Simulation summary

compound  symmetry  system  functional  remark  result
W  -  (111) film, about 7 Å thick, with Au for the outermost W  DFT (PBE)  -  work function 4.8 eV
V2N3  P-3m1, No. 164  Mo-on-vanadium substitution, substituted fraction x = 1/14  DFT (PBEsol)  -  substitution energy 1.2 eV
TiSi  Cmmm  (100) surface, 7.3 Å film  RPBE  doubtful: it includes the strain energy of another functional's geometry  surface energy per unit area 1.4 J/m^2
BiVO4 (100)  P4/nbm, No. 125  5.6 Å thick film  DFT (PBEsol)  -  E_vac − E_VBM 7.5 eV
Bi2NbVO8  I-4m2, No. 119  -  LAK  -  cell volume per atom 15 Å3/atom
SnSi2  P3m1  neutral Si interstitial, 24-atom cell  PW91  -  calculated HOMO-LUMO energy gap ΔEHL 0.000 eV
Fe3Ni2 (001)  Immm, No. 71  6.6 Å thick film  DFT (PBE)  -  DOS near EF (about ±0.2 eV) 0.947 states/eV per atom; DOS spin polarization near EF -69.01 %; maximum local spin moment 2.753 μ_B
ordered AuBr0.5Cl0.5  I-4m2, No. 119  -  PBE+D3(BJ)  -  mean clamped-ion dielectric constant 5.626; mean long-wavelength refractive index 2.372